ωB97M-V/SMD//B3LYP-D4 with 12 explicit outer waters and a learned potential's vibrations gives the aqueous conversion of [Hf(C2H3O2)2(OH)2(H2O)2] (pentagonal bipyramidal, singlet, ligand bound by 3 carboxyl O) to [Hf(C2H3O2)2(OH)2(H2O)2] (octahedral, singlet, ligand bound by 2 carboxyl O) (ligand, in any protonation state: acetate) (remark: not checked against measurements; unsure by about 10 kJ/mol) a standard Gibbs energy change at 25 °C of 10.0 kJ/mol.
PBE0-D3(BJ)/SMD//B3LYP-D4 with no outer waters gives the aqueous conversion of [HfF(OH)2(H2O)4]⁺ (pentagonal bipyramidal, singlet) to [HfF(OH)2(H2O)5]⁺ (dodecahedral, singlet) (H₂O(l) used to balance the equation) (remark: not checked against measurements) a standard Gibbs energy change at 25 °C of 28.1 kJ/mol.
r2SCAN-D4/SMD//B3LYP-D4 with no outer waters predicts that the aqueous conversion of [Zr(C2H5O2)(OH)3(H2O)] (distorted octahedral, singlet, ligand bound by 1 alcohol O and 1 alcohol OH, protonated at coordinated alcohol O) to [Zr(C2H5O2)(OH)3(H2O)2] (octahedral, singlet, ligand bound by 1 alcohol O, protonated at alcohol O) (balanced by liquid water; ligand, in any protonation state: ethylene glycol) (remark: not checked against measurements) has a standard Gibbs energy change at 25 °C of 10.7 kJ/mol.
LC-ωPBE-D3(BJ)/SMD//B3LYP-D4 with no outer waters predicts that the aqueous conversion of [Mn(C3H4N2)(OH)(H2O)4]⁺ (distorted octahedral, sextet, ligand bound by 1 ring N, protonated at ring N) to [Mn(C3H4N2)(OH)(H2O)3]⁺ (trigonal bipyramidal, sextet, ligand bound by 1 ring N, protonated at ring N) (balanced by liquid water; ligand, in any protonation state: imidazole) (remark: not checked against measurements) has a standard Gibbs energy change at 25 °C of -10.7 kJ/mol.